First-principles data

crystal & system & functional & remark & log₁₀ of the forward reaction rate (s⁻¹) including zero-point energy at 125 °C & log₁₀ of the forward reaction rate (s⁻¹) including zero-point energy at 400 °C \\
\hline
an O vacancy near the interface of amorphous HfO2 on amorphous SiO2 & 1.4 Å into the amorphous SiO2 from interface 2, total charge +1, reaction: H in the O vacancy → the vacancy + H on a nearby anion & HISS + transition-state theory with a kT/h prefactor & one path at one site in one model; an end point may not be fully relaxed; may include a change elsewhere in the stack; more than one step, with one saddle converged; the reactants have a lower arrangement; not checked against measurements & -29.9 & -12.2 \\
Si dangling bond backed by three C near the nitrided SiO2/4H-SiC interface on the polar faces & 0.7 Å into the 4H-SiC from interface 1, the Si face, (0001), of 4H-SiC against nitrided SiO2, total charge 0, reaction: Si-H + HF → Si-F + H2 & HSE06 + transition-state theory with a kT/h prefactor & one path at one site in one model; not checked against measurements & -7.7 & 0.9 \\
missing O atom near the interface of SiO2 on a relaxed Si0.25Ge0.75(001) substrate & 0.1 Å into the Si0.25Ge0.75 from interface 1, total charge 0, reaction: Si-Si + H2 → Si-H + H-Si & HISS + transition-state theory with a kT/h prefactor & one path at one site in one model; may include a change elsewhere in the stack; the reactants have a lower arrangement; not checked against measurements & -16.4 & -4.2 \\
Ge dangling bond back-bonded to three Ge atoms near the GeO2/Ge(001) interface & 0.9 Å into the Ge from interface 1, total charge 0, reaction: Ge-H → bare Ge + H on a nearby anion & HISS + transition-state theory with a kT/h prefactor & one path at one site in one model; not checked against measurements & 2.9 & 7.2 \\